DFT results

compound, space group, functional, result
Ba2Pd4ZnSb3 (barium palladium zinc antimonide), P-4m2, r2SCAN, heat of formation -0.83 eV per atom
SrCaCdAsP, Cmc21, r2SCAN+rVV10, average Bader volume per Sr atom 20.5 Å3; average Bader volume per Ca atom 13.8 Å3; average Bader volume per Cd atom 21.7 Å3; average Bader volume per As atom 37.9 Å3; average Bader volume per P atom 33.0 Å3